Computed values

According to DFT-PBEsol, C1 N1 Nb2 in R-3m (+1% biaxial strain in the (10-10) plane) has a lattice parameter along the a axis of 3.119 Å, a lattice parameter c of 15.50 Å, a crystallographic density D_x of 8.019 g/cc, an average distance from each atom to its closest neighbor of 2.188 Å, a shortest C–neighbor distance in the first coordination shell of 2.162 Å and a longest C bond length in the first coordination shell of 2.173 Å.
At the DFT-PBE level, Pb4 Pt1 Rh1 in Cmme (+1% uniaxial strain along [100]) shows a lattice parameter along the a axis of 5.958 Å, a b-axis length of 9.784 Å, a lattice parameter c of 9.792 Å, a crystallographic density D_x of 13.11 g/cc, an average distance from each atom to its closest neighbor of 2.956 Å and a shortest Pt–neighbor distance in the first coordination shell of 2.979 Å.
At the DFT-PBE level, O4 Ru1 Ti1 in P-421m (-1% uniaxial strain along [001]) shows a lattice parameter along the a axis of 4.682 Å, a lattice parameter c of 5.820 Å, a crystallographic density D_x of 5.543 g/cc, an average distance from each atom to its closest neighbor of 1.948 Å, a shortest Ti–neighbor distance in the first coordination shell of 1.949 Å and a longest Ti bond length in the first coordination shell of 2.015 Å.
At the DFT-PBE level, ordered Cd0.25Zn0.75S0.5Se0.5 in P3m1 (+1.2% uniaxial strain along [1-100]) shows a lattice parameter along the a axis of 4.043 Å, a lattice parameter c of 13.27 Å, a crystallographic density D_x of 4.727 g/cc, an average distance from each atom to its closest neighbor of 2.442 Å, a shortest Se–neighbor distance in the first coordination shell of 2.470 Å and a longest Se bond length in the first coordination shell of 2.601 Å.
According to DFT-PBEsol, Mo4 Ta1 Ti1 W2 in R-3m (-0.5% biaxial strain in the (0001) plane) has a lattice parameter along the a axis of 4.432 Å, a lattice parameter c of 21.95 Å, a crystallographic density D_x of 13.08 g/cc, an average distance from each atom to its closest neighbor of 2.715 Å, a shortest Ta–neighbor distance in the first coordination shell of 2.720 Å and a longest Ta bond length in the first coordination shell of 2.752 Å.
According to PBE+D3(BJ), PtSSe in C2/m (-0.5% uniaxial strain along [001]) has a lattice parameter along the a axis of 11.56 Å, a b-axis length of 3.672 Å, a lattice parameter c of 6.313 Å, a crystallographic density D_x of 9.016 g/cc, an average distance from each atom to its closest neighbor of 2.432 Å and a shortest S–neighbor distance in the first coordination shell of 2.385 Å.
According to DFT-PBE, As2 Ga3 P1 in Cm (-1.2% uniaxial strain along [001]) has a lattice parameter along the a axis of 14.91 Å, a b-axis length of 4.003 Å, a lattice parameter c of 9.430 Å, a crystallographic density D_x of 4.778 g/cc, an average distance from each atom to its closest neighbor of 2.423 Å and a shortest Ga–neighbor distance in the first coordination shell of 2.378 Å.
At the DFT-PBEsol level, Ag1 Li1 Nb1 O6 Ta1 in R3 shows a lattice parameter along the a axis of 5.335 Å, a lattice parameter c of 13.88 Å, a crystallographic density D_x of 7.060 g/cc, an average distance from each atom to its closest neighbor of 1.978 Å, a shortest Li–neighbor distance in the first coordination shell of 2.170 Å and a longest Li bond length in the first coordination shell of 2.244 Å.
At the DFT-PBEsol level, HfCo4Al8 in I4/mmm (+4.5% biaxial strain in the (110) plane) shows a lattice parameter along the a axis of 8.430 Å, a lattice parameter c of 5.234 Å, a crystallographic density D_x of 5.639 g/cc, an average distance from each atom to its closest neighbor of 2.517 Å, a shortest Hf–neighbor distance in the first coordination shell of 2.811 Å and a longest Hf bond length in the first coordination shell of 3.349 Å.
According to DFT-PBEsol, ordered CdS0.4Se0.4Te0.2 in I-4m2 has a lattice parameter along the a axis of 4.302 Å, a lattice parameter c of 30.03 Å, a crystallographic density D_x of 5.448 g/cc, an average distance from each atom to its closest neighbor of 2.603 Å, a shortest Se–neighbor distance in the first coordination shell of 2.633 Å and a longest Se bond length in the first coordination shell of 2.635 Å.
According to DFT-PBE, Ge1 Hf2 V3 in P63/mmc has a lattice parameter along the a axis of 5.175 Å and a lattice parameter c of 8.550 Å.
According to DFT-PBE, Bi3SbPO4Cl in Cm (+1.2% biaxial strain in the (001) plane) has a lattice parameter along the a axis of 12.83 Å, a b-axis length of 3.900 Å, a lattice parameter c of 7.969 Å, a crystallographic density D_x of 7.489 g/cc, an average distance from each atom to its closest neighbor of 2.346 Å and a shortest Bi–neighbor distance in the first coordination shell of 2.165 Å.